Simulation summary

crystal & symmetry & case & method & remark & VBM depth below vacuum [eV] \\
\hline
BiSbTe$_{3}$ & P2/m & two-dimensional crystal, 1 monolayer & PBE+D3(BJ) & - & 5.10 \\
MoS$_{6}$Se$_{2}$W$_{3}$ & Cm & two-dimensional crystal, 1 monolayer & HSE06 & doubtful & 6.11 \\
CdCl$_{4}$Mg & C2/m & two-dimensional crystal, 1 monolayer & PBE+D3(BJ) & - & 7.90 \\
cadmium silicon diarsenide (CdSiAs$_{2}$) & - & thin (11-20)-oriented layer, approximately 8 Å thick, indexed in the unit cell of the ordered structure & PBE & - & 4.87 \\